First-principles data

Crystal, Method, Remark, Result, experiment
Ge/GaAs0.375P0.375Sb0.25 on GaAs(110), HSE06+SOC, this method failed a lab check: barrier for electrons, conduction band offset ΔE_c (positive if lower in the first layer) 0.241 eV, -
"InGaAs (In fraction 0.1875)/In0.4375Ga0.5625As0.875P0.125 heterojunction, coherently strained to (001)-oriented GaAs", HSE06+SOC, -, conduction band offset ΔE_c (positive if lower in the first layer) -0.0886 eV; valence band offset ΔE_v (positive if lower in the second layer) -0.0244 eV; calculated E_g(first layer) 1.03 eV; calculated E_g(second layer) 0.922 eV, -
"AlGaN (Al fraction 0.1875)/In0.0625Al0.0625Ga0.875N heterojunction, coherently strained to (10−10)-oriented Al0.1875Ga0.8125N", HSE06+SOC, -, conduction band offset ΔE_c (positive if lower in the first layer) -0.285 eV; calculated E_g(first layer) 3.62 eV; calculated E_g(second layer) 3.13 eV, -
"InGaSb (In fraction 0.1875)/AlSb heterojunction, coherently strained to (001)-oriented InAs", HSE06+SOC, -, conduction band offset ΔE_c (positive if lower in the first layer) 0.467 eV; valence band offset ΔE_v (positive if lower in the second layer) 0.514 eV; calculated E_g(first layer) 0.439 eV; calculated E_g(second layer) 1.42 eV, -
"Si/SiGe (Ge fraction 0.125) heterojunction, coherently strained to (001)-oriented Ge", HSE06+SOC, -, conduction band offset ΔE_c (positive if lower in the first layer) 0.0971 eV; valence band offset ΔE_v (positive if lower in the second layer) -0.0716 eV; calculated E_g(first layer) 0.469 eV; calculated E_g(second layer) 0.494 eV, -
"In0.125Al0.25Ga0.625As/GaAsSb (Sb fraction 0.375) heterojunction, coherently strained to (110)-oriented GaAs0.625Sb0.375", HSE06+SOC, -, conduction band offset ΔE_c (positive if lower in the first layer) 0.106 eV; valence band offset ΔE_v (positive if lower in the second layer) -0.422 eV; calculated E_g(first layer) 1.07 eV; calculated E_g(second layer) 0.757 eV, -
"Ba0.5Sr0.5ZrO3/La0.5Y0.5LuO3 heterojunction, coherently strained to (001)-oriented Ba0.5Sr0.5HfO3", a dielectric-dependent hybrid+SOC, this method failed a lab check: barrier for electrons, conduction band offset ΔE_c (positive if lower in the first layer) 1.72 eV, -
"AlGaSb (Al fraction 0.3125)/GaSb heterojunction, coherently strained to (001)-oriented GaSb", HSE06+SOC, -, conduction band offset ΔE_c (positive if lower in the first layer) -0.255 eV; valence band offset ΔE_v (positive if lower in the second layer) -0.139 eV; calculated E_g(first layer) 0.984 eV; calculated E_g(second layer) 0.589 eV, -
"InAsP (P fraction 0.3125)/AlAs0.3125P0.1875Sb0.5 heterojunction, coherently strained to (110)-oriented InP", HSE06+SOC, -, conduction band offset ΔE_c (positive if lower in the first layer) 0.773 eV; valence band offset ΔE_v (positive if lower in the second layer) 0.0969 eV; calculated E_g(first layer) 0.660 eV; calculated E_g(second layer) 1.53 eV, -
"GaAs/CdS heterojunction, coherently strained to (110)-oriented In0.1875Ga0.8125As", HSE06+SOC, this method failed a lab check: barrier for electrons, conduction band offset ΔE_c (positive if lower in the first layer) -0.347 eV, -
"AlGaSb (Al fraction 0.125)/In0.875Al0.0625Ga0.0625As heterojunction, coherently strained to (001)-oriented Al0.125Ga0.875Sb", HSE06+SOC, -, conduction band offset ΔE_c (positive if lower in the first layer) -0.895 eV; valence band offset ΔE_v (positive if lower in the second layer) 0.505 eV; calculated E_g(first layer) 0.715 eV; calculated E_g(second layer) 0.325 eV, -
In0.6875Ga0.3125As/GaAs0.25Sb0.75 on InAs(001), HSE06+SOC, -, conduction band offset ΔE_c (positive if lower in the first layer) 0.580 eV; valence band offset ΔE_v (positive if lower in the second layer) -0.408 eV; calculated E_g(first layer) 0.205 eV; calculated E_g(second layer) 0.377 eV, -
SrHfO3/PbTi0.5Ge0.5O3 on KNbO3(001), a dielectric-dependent hybrid+SOC, this method failed a lab check: barrier for electrons, conduction band offset ΔE_c (positive if lower in the first layer) -1.79 eV, -
"InGaAs (In fraction 0.125)/GaAsSb (Sb fraction 0.25) heterojunction, coherently strained to (001)-oriented GaAs", HSE06+SOC, -, conduction band offset ΔE_c (positive if lower in the first layer) 0.172 eV; valence band offset ΔE_v (positive if lower in the second layer) -0.320 eV; calculated E_g(first layer) 1.09 eV; calculated E_g(second layer) 0.941 eV, -
"MgTe/HgMgTe (Hg fraction 0.25) heterojunction, coherently strained to (001)-oriented CdTe", HSE06+SOC, -, conduction band offset ΔE_c (positive if lower in the first layer) -0.797 eV; valence band offset ΔE_v (positive if lower in the second layer) -0.339 eV; calculated E_g(first layer) 2.93 eV; calculated E_g(second layer) 1.80 eV, -
"ZnSe/MgSSe (Se fraction 0.0625) heterojunction, coherently strained to (001)-oriented ZnSe", HSE06+SOC, -, conduction band offset ΔE_c (positive if lower in the first layer) 0.544 eV; valence band offset ΔE_v (positive if lower in the second layer) 1.48 eV; calculated E_g(first layer) 2.32 eV; calculated E_g(second layer) 4.35 eV, -
GaAs/Al0.4375Ga0.5625As0.25P0.75 on GaAs(001), HSE06+SOC, -, conduction band offset ΔE_c (positive if lower in the first layer) 0.0356 eV; valence band offset ΔE_v (positive if lower in the second layer) 0.474 eV; calculated E_g(first layer) 1.30 eV; calculated E_g(second layer) 1.81 eV, -
"AlSb/InGaAs (In fraction 0.875) heterojunction, coherently strained to (110)-oriented InP0.75Sb0.25", HSE06+SOC, -, conduction band offset ΔE_c (positive if lower in the first layer) -1.22 eV; valence band offset ΔE_v (positive if lower in the second layer) 0.309 eV; calculated E_g(first layer) 1.23 eV; calculated E_g(second layer) 0.314 eV, -
"SiGe (Ge fraction 0.03125)/Ge heterojunction, coherently strained to (001)-oriented Ge", HSE06+SOC, -, conduction band offset ΔE_c (positive if lower in the first layer) 0.748 eV; valence band offset ΔE_v (positive if lower in the second layer) -0.492 eV; calculated E_g(first layer) 0.460 eV; calculated E_g(second layer) 0.716 eV, -
"In0.25Al0.1875Ga0.5625As/In0.1875Ga0.8125As0.75Sb0.25 heterojunction, coherently strained to (001)-oriented GaAs", HSE06+SOC, -, conduction band offset ΔE_c (positive if lower in the first layer) -0.0769 eV; valence band offset ΔE_v (positive if lower in the second layer) -0.462 eV; calculated E_g(first layer) 1.26 eV; calculated E_g(second layer) 0.726 eV, -
"Al0.9375Ga0.0625As0.875P0.125/In0.25Al0.75As0.75P0.25 heterojunction, coherently strained to (001)-oriented GaAs", HSE06+SOC, -, conduction band offset ΔE_c (positive if lower in the first layer) 0.0767 eV; valence band offset ΔE_v (positive if lower in the second layer) -0.134 eV; calculated E_g(first layer) 1.96 eV; calculated E_g(second layer) 1.91 eV, -
"InGaAs (In fraction 0.125)/Al0.375Ga0.625As0.75P0.25 heterojunction, coherently strained to (001)-oriented GaAs", HSE06+SOC, -, conduction band offset ΔE_c (positive if lower in the first layer) 0.443 eV; valence band offset ΔE_v (positive if lower in the second layer) 0.346 eV; calculated E_g(first layer) 1.09 eV; calculated E_g(second layer) 1.88 eV, -
"GaAsSb (Sb fraction 0.1875)/Al0.25Ga0.75As0.8125Sb0.1875 heterojunction, coherently strained to (001)-oriented GaAs", HSE06+SOC, -, conduction band offset ΔE_c (positive if lower in the first layer) 0.233 eV; valence band offset ΔE_v (positive if lower in the second layer) 0.146 eV; calculated E_g(first layer) 0.989 eV; calculated E_g(second layer) 1.37 eV, -
"AlP/GaP heterojunction, coherently strained to (001)-oriented GaP", HSE06+SOC, -, conduction band offset ΔE_c (positive if lower in the first layer) 0.612 eV; valence band offset ΔE_v (positive if lower in the second layer) -0.598 eV; calculated E_g(first layer) 2.20 eV; calculated E_g(second layer) 2.22 eV, the interface of AlP with GaP (zincblende): valence band offset 0.55 eV (GaP's edge is the higher)